DFT results

Crystal, Symmetry, System, Method, Formation energy [eV per atom]
monoclinic Gd2MnCrO6, "P21/c, No. 14", -, r2SCAN+U, -3.05
Ti3Mn2FeN, Fd-3m, -, DFT-PBEsol, -0.75
monoclinic AuAlSi2, "P21/m, No. 11", -, DFT-r2SCAN, -0.17
monoclinic LiLuZnWO6, "P21, No. 4", -, r2SCANh, -2.58
Ru2B3, P63/mmc, -, DFT-r2SCAN, -0.36
K14(Se3)(PO4)4, P1, -, DFT-r2SCAN, -2.18
orthorhombic GaAl3Te6, "Pnma, No. 62", spin polarization neglected, r2SCAN+rVV10, -0.45
monoclinic Al2ZrO5, "C2/c, No. 15", -, DFT-r2SCAN, -3.33
triclinic BaNi2TiO6, "P-1, No. 2", -, r2SCAN+U, -2.16
CaAl5P3, Pm, -, DFT-r2SCAN, -0.42
monoclinic Ti3SiO8, "P21/m, No. 11", -, r2SCAN+U, -3.17
rhombohedral NiRuCl6, "R3, No. 146", -, r2SCAN+U+rVV10, -0.83
orthorhombic HfTa2O7, "Pnma, No. 62", -, r2SCAN+rVV10, -3.33
hexagonal FeCo3Ni2, "P-62m, No. 189", -, DFT-r2SCAN, -0.01
triclinic Hf2TaC, "P-1, No. 2", -, DFT-r2SCAN, -0.53
trigonal HfV4O6, "P-31m, No. 162", -, r2SCAN+U, -2.53